## LaAlSi [I4₁md, #109]
DFT-r2SCAN results
real part ε1 of the complex permittivity for 633 nm light: -1.0
ε2 at 633 nm: 15